Calculated properties

galena (lead(II) sulfide), point defect V_S×, 32-atom cell; PBE; mean outward shift of the defect site's first shell of neighbours 0.019 Å; largest shift of a host atom 0.019 Å